DFT results

H-covered Si(110), reaction Ga(CH3)3(g) + H* → Ga(CH3)2* + CH4(g) (exchange with a surface group; the two bonds swap partners) at a surface Si atom, 1.25 nm² cell
functional: r2SCAN+rVV10
remark: not checked against measurements
Ea (from the adsorbed state): 1.23 eV
ETS relative to the separated reactants: 0.81 eV
reverse activation energy relative to the adsorbed products: 1.79 eV
overall barrier height including desorption, max(Ej − Ei) over all states i and later states j: 1.23 eV

methylated amorphous SiO2 (a model of SiOCH), with 2.8 Si-CH3 and 1.4 OH per nm², carrying the product of Ru(chd)(CO)3 → Ru(chd)(CO)2* + CO, reaction Ru(chd)(CO)2* + H2 → RuH(CO)2(chd·H)* (and then RuC8H10O2 leaves to the gas), cell footprint 1.45 nm²
functional: ωB97M-V//r2SCAN+rVV10
remark: not checked against measurements; one patch of a glass that a learned potential made; the slab may have a lower form
Ea from the adsorbed state: 0.42 eV
TS energy relative to separated reactants: 0.33 eV
largest step barrier relative to a minimum on the path: 0.74 eV
ΔE, separated reactants → adsorbed products: -0.65 eV
energy of the separated products relative to the separated reactants: 0.07 eV
gaseous product desorption energy: 0.72 eV

Ru(0001) + 1.0 Cl nm⁻² (terrace), etch step *Ru + *Cl → RuCl(g) (the Ru is an adatom, and takes Cl from the terrace), simulation cell with a 1.01 nm² cross-section parallel to the surface
functional: rev-vdW-DF2//r2SCAN+rVV10
remark: not checked against measurements; a structure isn't fully relaxed
ΔE‡: 0.47 eV

H-terminated Si(001)-(2×1) except at the reaction site, reaction SiH2Cl* + H* → SiH2* + HCl(g) (elimination from an adsorbed fragment; the group's Cl leaves with the other site's H, and its Si atom bonds to that site) at neighbouring atoms of two dimers in one row (Ge-SiH2Cl and Ge-H), cell cross-section 2.36 nm² parallel to the surface
functional: HSE06-D3(BJ)//r2SCAN+rVV10
remark: not checked against measurements
energy barrier measured from the start of the path: 2.72 eV
reverse activation energy from the adsorbed products: 1.09 eV

F-covered monoclinic HfO₂(-111), 18.3 F atoms/nm², ligand transfer F* + TiCl4 → Cl* + TiFCl3, which hands Cl to a top Hf atom (originally bonded to 5 F and 3 O), simulation cell with a 1.31 nm² cross-section parallel to the surface
functional: RPBE//r2SCAN+rVV10
remark: r2SCAN+rVV10 missed its lab check on barriers; a higher saddle may lie on the way; the saddle may be that of another motion; the starting site has a lower form; the surface is metastable, as it has a lower form
intrinsic activation energy (relative to the adsorbed reactant): 0.36 eV
TS energy relative to separated reactants: 1.59 eV
reverse activation energy from the adsorbed products: 0.03 eV

bare β-Si3N4(0001), reaction GaMe3 → GaMe2* + Me* (dissociative adsorption), calculated in a cell of 1.50 square nanometers
functional: r2SCAN+rVV10
remark: this method missed its lab check on barriers; a lower path may exist; no saddle was found
activation barrier (from the start of the path): 0.00 eV

bare TiN(100), reaction Ru(EtCp)2 → C14H17Ru* + H* (by C-H scission, with the H going to the surface's N; Ru(EtCp)2 = bis(ethylcyclopentadienyl)ruthenium), 1.16 nm² cell
functional: optB88-vdW//r2SCAN+rVV10
remark: r2SCAN+rVV10 missed its lab check on barriers; crowded by its periodic images; its electronic state is in doubt
Ea from the adsorbed state: 1.06 eV